Simulation summary

BLYP gives SrCaPtCu in F-43m a calculated band gap of 0.00 eV.

HSE06 predicts that Pd1 Pt1 Sc2 Zn1 in Cm has a calculated band gap of 0.00 eV.

HSE06 predicts that C3 Ge5 in I-42m has a calculated band gap of 0.96 eV.

DD-RSH-CAM+SOC gives N1 Sb1 Te1 in P21/c (biaxially strained by +3% in the (001) plane, cell otherwise fixed) a calculated band gap of 1.35 eV.